First-principles data

PET-MAD-S 1.6 (machine-learned potential) gives W₂MoV₃Si₃ (I4mm) a Voigt–Reuss–Hill shear modulus of 100.1 GPa, a modulus of elasticity (Hill average) of 257.2 GPa, a second-order elastic constant C11 of 328.0 GPa, a second-order elastic constant C12 of 116.6 GPa, a second-order elastic constant C13 of 136.1 GPa and a second-order elastic constant C33 of 367.9 GPa.
GGA-PBEsol gives InGaAlN₃ (P3m1) a Voigt–Reuss–Hill shear modulus of 82.35 GPa, a modulus of elasticity (Hill average) of 212.4 GPa, a second-order elastic constant C11 of 297.9 GPa, a second-order elastic constant C12 of 105.6 GPa and a second-order elastic constant C13 of 87.07 GPa.
PET-MAD-S 1.6 (machine-learned potential) gives Pb₃Si₅ (P3m1) a Voigt–Reuss–Hill shear modulus of 14.43 GPa, a modulus of elasticity (Hill average) of 38.36 GPa, a second-order elastic constant C11 of 82.39 GPa, a second-order elastic constant C12 of 31.57 GPa, a second-order elastic constant C13 of 20.64 GPa and a second-order elastic constant C33 of 45.47 GPa.
DFT-LDA predicts that In₃PAs₂ (I4̄m2) has a Voigt–Reuss–Hill shear modulus of 29.52 GPa, a modulus of elasticity (Hill average) of 76.64 GPa, a second-order elastic constant C11 of 109.1 GPa, a second-order elastic constant C12 of 30.56 GPa, a second-order elastic constant C13 of 50.43 GPa and a second-order elastic constant C33 of 88.51 GPa.